When the (1 0 0) surface plane of monoclinic RbSnCl3 (rubidium tin chloride) (P2_1/m, #11) (film thickness 16.5 Å) is calculated with hybrid DFT (HSE06), the computed bandgap is 4.13 eV.

When a rhodium dopant on an indium site (RhIn) in pyrochlore In2Ge2O7 (sublattice concentration 1/8) is calculated with hybrid DFT (HSE06), the computed max. energy gap near EF is 2.633 eV, the computed electronic gap between occupied and empty levels is 2.633 eV, the net spin magnetic moment per cell is 2 μ_B and the maximum atom-resolved spin moment is 1.360 μ_B. In the lab, undoped In2Ge2O7 (C2/m) shows a band gap of 4.43 eV.